Simulation summary

When the transition state of the gas-phase ligand exchange Rh(hfac)(CO)2 + Si2H6 → RhH(CO)2 + CF3C(O)CHC(CF3)OSiH2SiH3 (singlet path, step 2 of 2; hfac: hexafluoroacetylacetonate) is calculated with ωB97X-D3(BJ), the magnitude of the imaginary frequency is 119 cm-1, the Rh-Si distance (additional bond between the two reactants) is 2.45 Å, the Rh-Si Mayer bond order (additional bond between the two reactants) is 0.66 and the total Hirshfeld charge on the first reactant's atoms is 0.12 e.